DFT results

compound  space group  case  theory  remark  highest-frequency Γ mode without LO–TO splitting [1/cm]
MgIr2Pb2  Pmmn  -  PBEsol  without LO-TO splitting  278
Sc4PdPtAl2  Pmm2  -  PET-OMat-S (machine-learned potential)  without LO-TO splitting  328
AgC5N6H3  P21/c  +2.4% uniaxial strain along [001], other dimensions held  PBEsol  without LO-TO splitting  3070
Zr3As  I-4  -  PET-OMat-S (machine-learned potential)  without LO-TO splitting  236
Zn3HfSnO7  I4mm  -  MACE-MPA-0 (machine-learned potential)  without LO-TO splitting  808
In5GaAlAs7  R3m  -  PET-MAD-S 1.6 (machine-learned potential)  without LO-TO splitting  230
Y2Co2In  P4/mbm  -  PET-OMat-S (machine-learned potential)  without LO-TO splitting  242
C3H5NTe2  P-1  constrained to the C3H5NSe2 lattice  HSE06+D3(BJ)  without LO-TO splitting  3168
ZrPt2Ni  I4/mmm  -  r²SCAN  without LO-TO splitting  199
HfCuSn  P6_3/mmc  -  PET-OMat-S (machine-learned potential)  without LO-TO splitting  204
Hg2SnSTeSe  Cmcm  -  PET-OMat-S (machine-learned potential)  without LO-TO splitting  144
YZrGe  P4/nmm  -  PBEsol  without LO-TO splitting  234
Pd2PtAuZn  Cmcm  -  PET-OMat-S (machine-learned potential)  without LO-TO splitting  212
Ti6CoPd  I4/mmm  -  HSE06  without LO-TO splitting  283
Sc4IrPt2Zn  R-3m  -  PET-OMAD-S (machine-learned potential)  without LO-TO splitting  261
Y2MgAl  P4/mmm  -  PBEsol  without LO-TO splitting  238
NiPdSi2  P4mm  -  LDA  without LO-TO splitting  400
C7H12Cl6N6O6  C2  -  HSE06+D3(BJ)  without LO-TO splitting  3837
CaMgZr2O6  Pmn2_1  -  rigid-ion Morse (force field)  without LO-TO splitting  904
ordered Al0.5In0.5Cl3  C2/c  -  MACE-MPA-0+D3(BJ) (machine-learned potential)  without LO-TO splitting  376
Fe5Co2Pt2Ni  P4mm  -  SevenNet-l3i5 (machine-learned potential)  without LO-TO splitting  334
Nb2CSb MAX phase  -  -  PBEsol  without LO-TO splitting  617
MgPtSn  F-43m  -  HSE06  without LO-TO splitting  242
Sc2Zr3Co2  C2/m  -  PET-OMat-S (machine-learned potential)  without LO-TO splitting  207
SrAg2SiTe4  I222  -  PET-MAD-S 1.6 (machine-learned potential)  without LO-TO splitting  350
CaLaMg  I4mm  -  PBEsol  without LO-TO splitting  194
Ta3Mo2CN4  P3m1  -  HSE06  without LO-TO splitting  734
Ta3Fe2Cu  P4/mmm  -  MACE-MPA-0 (machine-learned potential)  without LO-TO splitting  184
PbSb2O6  Pmma  -  MACE-MPA-0 (machine-learned potential)  without LO-TO splitting  844
Ag3MnF7  Cm  -  PET-OMat-S (machine-learned potential)  without LO-TO splitting  558
magnesium germanium nitride (MgGeN2)  R-3m  -  HSE06  without LO-TO splitting  716
BaSr2Ag4  Immm  -  PBEsol  without LO-TO splitting  141